We ran r²SCAN on Ca26PoS27 in I4/mmm, #139 and found that its E_form is -2.3 eV per atom.